First-principles data

SiC [P63/mmc]; r²SCAN; crystallographic density Dx 4.005 g cm⁻³; average nearest-neighbor distance 2.026 Å; cell length a 2.857 Å; lattice parameter c 4.702 Å; minimum nearest-neighbour distance for Si 2.026 Å; vs measured: SiC (trigonal): density = 3217 kg/m³ (293 K)
ordered K0.5Na0.5 [Pm-3m]; GGA-PBEsol; crystallographic density Dx 0.991 g cm⁻³; average nearest-neighbor distance 4.073 Å; cell length a 4.704 Å; mean Na–neighbor distance (8 nearest neighbors) 4.073 Å; mean K–neighbor distance (8 nearest neighbors) 4.073 Å